| Formula | Space group | System | Method | Remark | Substitution energy [eV] |
|---|---|---|---|---|---|
| As2 Nb5 P4 Ta1 | P1 | tungsten dopant on a tantalum site, on 1 of 4 sublattice sites | TM | doubtful: it includes the strain energy of another functional's geometry | 1.06 |
| ordered Mg2Si0.25Sn0.75 | Pm-3m | bismuth dopant on a tin site, on 1 of 6 sublattice sites | hybrid DFT (HSE06) | doubtful: it includes the strain energy of another functional's geometry | 0.12 |
| Ba2 S4 V1 | P21/m | niobium dopant on a vanadium site, on 1 of 4 sublattice sites | DFT (PBEsol) | - | 0.11 |
| CaRuO4 | I41/amd | Mg substituting for Ca, 1 in 6 | DFT (r2SCAN) | - | 2.35 |
| As1 Cu2 Sb1 Sr1 | P4/nmm | bismuth dopant on an antimony site, on 1 of 8 sublattice sites | PBEsol+D3 | doubtful: it includes the strain energy of another functional's geometry | 0.52 |
| Ga2 Se6 Zn3 | R3 | boron dopant on a zinc site, on 1 of 9 sublattice sites | DFT (r2SCAN) | - | 3.46 |
| C2 N4 Ti5 V1 | Cm | tungsten dopant on a titanium site (site 4 of 5), on 1 of 15 sublattice sites | MACE-MPA-0 (machine-learned potential) | - | 3.13 |
| Hf1 In2 Mg1 O6 | R3 | gallium dopant on an indium site (site 1 of 2), on 1 of 8 sublattice sites | DFT (r2SCAN) | - | -0.31 |